Task: estimate the DFT-r2SCAN result for MgSn(AsO$_4$)$_2$ (C2/m, No. 12).
Answer: shear modulus 53 GPa and Young's modulus 130 GPa

Q: What does r2SCAN+rVV10 give for zinc aluminum sulfide (Fd$\bar{3}$m, No. 227)?
A: The shear modulus is 51 GPa and the Young's modulus is 130 GPa.

Q: What does r2SCAN+rVV10 give for Hf$_4$Bi$_3$Te (Pmmn, No. 59)?
A: The shear modulus is 30 GPa and the Young's modulus is 76 GPa.

Task: estimate the DFT-r2SCAN result for Pr$_2$Tb$_3$Si$_4$ (P2$_1$/c, No. 14).
Answer: shear modulus 45 GPa and Young's modulus 112 GPa

Q: What does DFT-r2SCAN give for Mn5Ge (P21/m)?
A: The shear modulus is 44 GPa and the Young's modulus is 105 GPa.

Task: estimate the DFT-r2SCAN result for niobium hemicarbide (P$\bar{3}$m1, No. 164).
Answer: shear modulus 100 GPa and Young's modulus 262 GPa

Q: What does DFT-r2SCAN give for Lu2V2O7 (C2/m)?
A: The shear modulus is 47 GPa and the Young's modulus is 126 GPa.

Task: estimate the DFT-r2SCAN result for Cs$_8$Hg$_7$RuH$_8$F$_{48}$ (P1, No. 1).
Answer: shear modulus 7 GPa and Young's modulus 18 GPa

Q: What does DFT-r2SCAN give for pyrochlore thulium dititanate?
A: The shear modulus is 115 GPa and the Young's modulus is 292 GPa.

Q: What does DFT-r2SCAN give for Be$_{31}$CoO$_{32}$ (Fmm2, No. 42)?
A: The shear modulus is 131 GPa and the Young's modulus is 325 GPa.

Task: estimate the DFT-r2SCAN result for Zr$_5$Sb$_3$P (P6$_3$/mcm, No. 193).
Answer: shear modulus 61 GPa and Young's modulus 155 GPa

Q: What does DFT-r2SCAN give for normal spinel Mg2TiO4 (Fd-3m)?
A: The shear modulus is 89 GPa and the Young's modulus is 226 GPa.

Task: estimate the DFT-r2SCAN result for DyPdTl (P-62m).
Answer: shear modulus 29 GPa and Young's modulus 79 GPa

Q: What does DFT-PBEsol give for La3Co2Sn7 (Cmmm)?
A: The shear modulus is 43 GPa and the Young's modulus is 110 GPa.

Task: estimate the r2SCAN+rVV10 result for AgBiF$_4$ (P4/mmm, No. 123).
Answer: shear modulus 27 GPa and Young's modulus 74 GPa

Q: What does r2SCAN+rVV10 give for CdSnBr$_4$ (C2/m, No. 12)?
A: The shear modulus is 8 GPa and the Young's modulus is 22 GPa.